Simulation summary

Crystal	Symmetry	Case	Method	Density of states within about 0.4 eV of the Fermi energy [states/eV per atom]
Ba2PdSn3	Fmmm, #69	neutral missing barium atom (VBa) (next to 4 Pd and 8 Sn), 24-atom supercell	vdW-DF2	0.570